First-principles data

Calculations on one impact of a neutral 50 eV Ar atom on Si(100)-2×1 fully covered by Br-Si-Si-Br dimers (incident at 75° from the normal, on a line that passes 1.18 Å from Br 2.1 Å above the top and 0.66 Å from Br 2.1 Å above the top, slab at 0 K, at the moment of the greatest force on the projectile) with r2SCAN+rVV10 on r2SCAN geometries (remark: not checked against measurements; one trajectory, not a mean) yield a potential energy with respect to the substrate at rest and the projectile at infinite separation of 8.11 eV.

With PBEsol on r2SCAN geometries, we obtain for one impact of a neutral 25 eV Kr atom on bare α-quartz SiO2(0001), closed by siloxane bridges (incident along the normal, aimed at a point 0.1 Å from the highest Si atom, on a line that passes 1.57 Å from O at the top and 1.51 Å from O 0.1 Å below the top, slab at 0 K, at the moment of the greatest force on the projectile) (remark: not checked against measurements; one trajectory, not a mean) a potential energy with respect to the substrate at rest and the projectile at infinite separation of 12.60 eV.

With RPBE on r2SCAN geometries, we obtain for one impact of a neutral 50 eV Ar atom on Mo(110) covered by a half-monolayer O adlayer in threefold hollows, (2×1) periodicity (incident at 75° from the normal, on a line that passes 1.77 Å from O 1.1 Å above the top and 0.94 Å from O 1.1 Å above the top, slab at 0 K, at the moment of the greatest force on the projectile) (remark: not checked against measurements; one trajectory, not a mean) a potential energy with respect to the substrate at rest and the projectile at infinite separation of 5.43 eV.

With RPBE on r2SCAN geometries, we obtain for one impact of a neutral 50 eV Ar atom on TiN(100) surface without adsorbates (normal incidence (polar angle 0°), impact parameter 0.1 Å to the highest atom (N), 0.10 Å to top N and 0.10 Å to Ti 2.2 Å below the top, slab temperature 0 K, at the force maximum on the projectile) (remark: not checked against measurements; one trajectory, not a mean) a potential energy with respect to the substrate at rest and the projectile at infinite separation of 20.79 eV.

Calculations on one impact of a neutral 25 eV Xe atom on free monolayer of h-BN (incident along the normal, on a line that passes 0.71 Å from B at the top and 0.73 Å from N at the top, slab at 0 K, at the moment of the greatest force on the projectile) with RPBE on r2SCAN geometries (remark: not checked against measurements; one trajectory, not a mean) yield a potential energy with respect to the substrate at rest and the projectile at infinite separation of 8.27 eV.

Calculations on one impact of a neutral 5 eV O atom on F- and NH-containing amorphous Si3N4 after atomic rearrangement (impinging along the normal, aimed 0.1 Å from the highest Si, with the line 0.69 Å from an F atom 0.6 Å over the top and 0.10 Å from an Si atom 0.8 Å under the top, surface at 0 K, at maximum projectile force) with r2SCAN+rVV10 on r2SCAN geometries (remark: not checked against measurements; one trajectory, not a mean; a learned potential made the glass) yield a potential energy with respect to the substrate at rest and the projectile at infinite separation of 2.00 eV.

With DFT (r2SCAN), we obtain for one impact of a neutral 25 eV Ar atom on (001)-oriented hydroxylated monoclinic HfO2 with 7.6 bridging OH per nm² (incident along the normal, aimed at a point 0.1 Å from the highest Hf atom, on a line that passes 1.83 Å from O at the top and 1.78 Å from O 0.3 Å below the top, slab at 0 K, at the moment of the greatest force on the projectile) (remark: not checked against measurements; one trajectory, not a mean) a potential energy with respect to the substrate at rest and the projectile at infinite separation of 19.52 eV.